Simulation summary

We ran r2SCAN+rVV10 on r2SCAN geometries on one impact of a neutral 50 eV Ar atom on bare Si(111), with adatoms and rest atoms (2×2) (perpendicular incidence, path 1.28 Å from one Si lying 1.3 Å below the top and 1.35 Å from a second Si lying 1.8 Å below the top, slab temperature 0 K, at the time of largest force on the projectile) (remark: not checked against measurements; one trajectory, not a mean) and found that its potential energy V (zero for the slab at rest with the projectile far away) is 14.72 eV.
When one impact of a neutral 25 eV H atom on amorphous SiO2 (1.4 free OH nm⁻²) (at normal incidence, lateral offsets 0.34 Å from O (0.6 Å down from the top) and 1.46 Å from Si (1.2 Å down from the top), surface at 0 K, at F_max on the projectile) is calculated with RPBE on r2SCAN geometries (remark: not checked against measurements; one trajectory, not a mean; a learned potential made the glass), the potential energy V (zero for the slab at rest with the projectile far away) is 15.27 eV.
We ran PBEsol on r2SCAN geometries on one impact of a neutral 50 eV Ar atom on (0001) surface of β-Si3N4 bearing 6.0 F and 6.0 NH per nm² (θ = 0°, impact point 0.1 Å from the uppermost Si atom, impact parameter 0.93 Å to an F at +1.1 Å and 0.10 Å to an Si at −0.1 Å relative to the top, T_s = 0 K, at the instant of maximum projectile force) (remark: not checked against measurements; one trajectory, not a mean) and found that its potential energy V (zero for the slab at rest with the projectile far away) is 17.98 eV.
We ran PBEsol on r2SCAN geometries on one impact of a neutral 50 eV Ar atom on bare α-Al2O3(0001) (incident along the normal, aimed at a point 0.1 Å from the highest Al atom, on a line that passes 0.10 Å from Al at the top and 1.61 Å from O 0.1 Å below the top, slab at 0 K, at the moment of the greatest force on the projectile) (remark: not checked against measurements; one trajectory, not a mean) and found that its potential energy V (zero for the slab at rest with the projectile far away) is 23.23 eV.
We ran PBEsol on r2SCAN geometries on one impact of a neutral 5 eV H atom on bare TiN(100) (incident along the normal, on a line that passes 1.08 Å from N at the top and 1.12 Å from Ti 0.2 Å below the top, slab at 0 K, at the moment of the greatest force on the projectile) (remark: not checked against measurements; one trajectory, not a mean; leaves out the loss to the electrons, which may be larger) and found that its potential energy V (zero for the slab at rest with the projectile far away) is 3.55 eV.
We ran RPBE on r2SCAN geometries on one impact of a neutral 15 eV Ar atom on Mo(110), with half a layer of O in threefold hollows (2×1) (incident along the normal, aimed at a point 0.1 Å from the highest Mo atom, on a line that passes 1.77 Å from O 1.1 Å above the top and 1.78 Å from O 1.1 Å above the top, slab at 0 K, at the moment of the greatest force on the projectile) (remark: not checked against measurements; one trajectory, not a mean) and found that its potential energy V (zero for the slab at rest with the projectile far away) is 11.20 eV.
We ran r2SCAN meta-GGA on one impact of a neutral 15 eV Ar atom on pristine Si0.5Ge0.5(100) in the p(2×2) asymmetric-dimer configuration (incidence along the surface normal, lateral distance 0.80 Å to an Ge at the top and 1.81 Å to an Ge 1.5 Å below the top, slab temperature 0 K, at peak projectile force) (remark: not checked against measurements; one trajectory, not a mean) and found that its potential energy V (zero for the slab at rest with the projectile far away) is 7.33 eV.
When one impact of a neutral 50 eV Ar atom on surface-chlorinated monoclinic HfO2(-111), Cl coverage 2.3 terminal + 6.9 bridging per nm² (incident along the normal, aimed at a point 0.1 Å from the highest Hf atom, on a line that passes 0.10 Å from Hf at the top and 1.27 Å from O 1.5 Å below the top, slab at 0 K, at the moment of the greatest force on the projectile) is calculated with PBEsol on r2SCAN geometries (remark: not checked against measurements; one trajectory, not a mean), the potential energy V (zero for the slab at rest with the projectile far away) is 37.94 eV.